First-principles data

When NF3 adsorbed on hydroxylated wurtzite ZnO(0001) with 5.6 bridging OH per nm² (coverage 0.92 per nm², reacted: split into NO (with O from the surface, on O) and 3 × F (on Zn), 3 F-N bonds opened) is calculated with HSE06-D3//r2SCAN+rVV10 (remark: not checked against measurements; the slab has an unscreened polarization field; other products may be lower), the energy of reactive adsorption from the gas phase, negative for exothermic adsorption is -6.04 eV.

When adsorbed trisilylamine on the clean GaN(10-10) surface (coverage 1.01 per nm², reacted: split into Si3NH7 (on N) and 2 × H (on Ga), 2 Si-H bonds opened) is calculated with RPBE-D3//r2SCAN+rVV10 (remark: not checked against measurements; other products may be lower), the energy of reactive adsorption from the gas phase, negative for exothermic adsorption is -4.65 eV.

We ran r2SCAN+rVV10 on HBr adsorbed on fluorinated bixbyite In2O3(111), with 10.1 F per nm² (coverage 0.56 per nm², reacted: split into Br (on In) and H (on F), 1 Br-H bond opened) (remark: not checked against measurements; one of several forms of this termination; other products may be lower) and found that its energy of reactive adsorption from the gas phase, negative for exothermic adsorption is -1.69 eV.

We ran r2SCAN+rVV10 on ZrCl4 adsorbed on F-terminated Si(111), with one F on each top Si atom (coverage 0.87 per nm², reacted: split into ZrFCl3 (with F from the surface, on F) and Cl (on Si), 1 Zr-Cl bond opened) (remark: not checked against measurements; an idealized termination; other products may be lower) and found that its energy of reactive adsorption from the gas phase, negative for exothermic adsorption is -0.50 eV.

We ran vdW-DF2 on hexafluorobutadiene adsorbed on bare TiN(111), ending in Ti (coverage 1.08 per nm², reacted: split into 5 × F (on Ti) and C4F (on Ti), 5 C-F bonds opened) (remark: the same calculation in r2SCAN+rVV10 missed its lab check; other products may be lower) and found that its energy of reactive adsorption from the gas phase, negative for exothermic adsorption is -20.59 eV.

We ran RPBE-D3//r2SCAN+rVV10 on CF3COOH adsorbed on bare monoclinic HfO2(-111) (coverage 0.76 per nm², reacted: split into C2O2F3 (on Hf) and H (on O), 1 O-H bond opened) (remark: not checked against measurements; other products may be lower) and found that its energy of reactive adsorption from the gas phase, negative for exothermic adsorption is -2.36 eV.

We ran ωB97M-V//r2SCAN+rVV10 on SiMe2(NMe2)2 adsorbed on bare β-Si3N4(0001) (coverage 0.67 per nm², reacted: split into SiC6H17N2 (on N and Si) and H (on N), 1 C-H bond opened) (remark: not checked against measurements; the surface is metastable, as it has a lower form; other products may be lower) and found that its energy of reactive adsorption from the gas phase, negative for exothermic adsorption is -5.72 eV.

When ZrCp(NMe2)3 adsorbed on α-cristobalite SiO2(101) with 4.9 F per nm² (coverage 0.61 per nm², reacted: split into ZrC9H17N2F (with F from the surface, unbound) and C2H6N (on Si), 1 Zr-N bond opened) is calculated with HSE06-D3//r2SCAN+rVV10 (remark: not checked against measurements; other products may be lower), the energy of reactive adsorption from the gas phase, negative for exothermic adsorption is -1.47 eV.